Simulation summary

| Formula | Space group | System | Theory | Remark | Result |
|---|---|---|---|---|---|
| Ni replacing Cu at the (211) twin in θ-phase CuAl2 | - | 1.36 solute atoms/nm² | PBEsol | not checked against measurements; may include another fault beside the boundary | ΔE_seg, most stable site, referenced to the like site in bulk CuAl2 (negative for binding) -0.17 eV |
| Aurivillius-phase strontium bismuth tantalum oxide | Cmc21 | Sc-on-Ta substitution (ScTa), Δμ_i = 0 for all elements, relative to the elemental phases | rev-vdW-DF2 with HSE06 band edges | not checked against measurements | defect formation enthalpy with the Fermi energy at midgap 1.31 eV; most stable charge state with the Fermi level at midgap -2 e |
| h-boron nitride | - | B-B pair (BN–BN), at the measured lattice, charge +1, spin 1/2, about Cs symmetry, nucleus: B with 3 N at 1.40 to 1.43 Å, 3.83 Å from the atom with the most spin | HSE06 | in a test radical the isotropic part was over 25% off the all-electron value | A(¹¹B) principal value (smallest in magnitude) -2.39 MHz; principal ¹¹B hyperfine coupling constant with the second-largest absolute value -4.29 MHz; largest-magnitude principal value of A(¹¹B) -4.30 MHz; core-polarization contribution to the ¹¹B isotropic hyperfine coupling constant 0.42 MHz |
| unsupported (210) nanosheet comprising 3 cationic layers of antipolar Pbca-HfO2 | - | orientation given in the axes of a 10.0 × 5.2 × 5.0 Å cell, both faces clean | one-shot HSE06 on r2SCAN+rVV10 orbitals and geometries | not checked against measurements; it may have no barrier to the lower form; only metastable; the k-mesh can miss a band edge | electron affinity (E_vac − bulk E_C), higher-E_vac face 0.97 eV |
| (101)-oriented alpha-cristobalite SiO2 with 4.9 Q3 Si-OH surface sites per nm² | - | gain peak (mostly the symmetric C-H stretch of CH3 bonded to C) in the infrared difference spectrum (after less before, reacting groups only, field normal to the surface, 20 cm-1 line width) of the step O-H* + Hf(NEt2)4 → O-Hf(NEt2)3* + HNEt2, supercell cross-section 1.6 nm² | r2SCAN+rVV10 | such values missed their lab check in r2SCAN+rVV10; the product may have lower forms | harmonic wavenumber 3015 cm-1 |
| H* on I-precovered, Co/Si-terminated CoSi(100) (5.1 I/nm²) | - | cell cross-section 1.17 nm^2 | rev-vdW-DF2 | the search may have missed a lower arrangement of the layer | net charge of the adsorbed species by Bader analysis -0.20 e; adsorbate-induced work function change -0.05 eV; largest harmonic frequency of the adsorbed species 1361 cm-1 |
| clean Ge(100)-p(2×2) surface with asymmetric dimers | - | intact adsorbed Pt(MeCp)Me3, surface concentration Γ = 0.78 nm⁻² | r2SCAN on r2SCAN+rVV10 geometries | partly dissociated, with a bond stretched by over 18%; at best metastable, as a reacted form is lower | E_vac(with adsorbate) − E_vac(without adsorbate) -0.54 eV |
| CH3CH2CH2(ads) → CH3CHCH2(ads) + H(ads) on C54-TiSi2(131) (Si/Ti termination, a < b < c) | - | - | RPBE//rev-vdW-DF2 | not checked against measurements | reaction energy E_rxn, non-interacting separate adsorbates 0.30 eV |
| amorphous InGaZnO4 with 6.9 OH/nm² | - | band of the Ga-O stretch of OH bonded to Ga and Hf (one mode per cell) at the reacting site after the step O-H* + HfCl4 → O-HfCl3* + HCl, supercell cross-section 1.2 nm² | PBEsol | not checked against measurements; one small patch, and a learned potential made the glass; the product may have lower forms | surface-normal component of the infrared intensity per cell 17 km/mol |
| polar orthorhombic (Pca21) Hf0.25Zr0.75O2 with Al on 12.5% of the cation sites and compensating vacancies on 3.12% of the O sites | - | stress-free, one quasi-random Zr21Hf7Al4O62 cell | r2SCAN+rVV10 | a more distorted form of the stress-free polar phase is lower | density (ρ) 6.662 g/cc; effective frequency of the polar lattice vibrations 265 cm-1 |
| amorphous HfOF2 | - | reaction Hf* + 4 F* + 2 PMe3(g) → Hf vacancy + HfF4(PMe3)2(g) at a top Hf atom (originally bonded to 6 F), 1.39 nm² cell | RPBE//r2SCAN+rVV10 | not checked against measurements; one site of one small amorphous model | overall reaction energy, normalized per atom removed 0.01 eV |
| C | Fd-3m | Tc on C's site, charge +1, spin 1, about Td symmetry, nucleus: C with 4 C at 1.52 to 1.54 Å, 5.06 Å from the atom with the most spin, mean of 12 alike | r2SCAN on HSE06 geometries | - | local spin population from Voronoi analysis 0.002 electrons |